[HSE06] O vacancy near the interface of HfO2/SiO2 on Si(001) (model 2), located 1.1 Å into the amorphous HfO2 film from interface 3, the second SiO2/HfO2 interface, bonded to 2 Hf atoms and 1 Si atoms (remark: one site in one model; includes a wider rearrangement of the stack; not converged with the cell's size; a lower structure may be missing; this method missed its lab check): U_eff (q = +1) = -2.04 eV